Sc2Al(11-24) surface in P6_3/mmc
functional: r2SCAN meta-GGA
surface energy: 1.43 J/m²

La12Ni6Zn in Im-3
functional: r2SCAN meta-GGA
bulk modulus: 38 GPa

Zr3N4(101) surface in C2/m
functional: r2SCAN meta-GGA
ionization energy: 4.78 eV

HfIrCu(013) surface in Imma
functional: r2SCAN meta-GGA
surface energy: 2.18 J/m²

Ni2InSbO6 in R3
functional: r2SCAN+U
bulk modulus: 186 GPa

ThCr2Si2C in P4/mmm
functional: r2SCAN meta-GGA
remark: the magnetic order is undecided
magnetic moment: 0.00 μB per atom

AsIO5 in Cc
functional: DD-r2SCANH with spin-orbit coupling
calculated band gap: 4.81 eV

La2Mn6Rh7SbO24 in P-1
functional: HSE06 hybrid DFT
volume: 10.7 Å³ per atom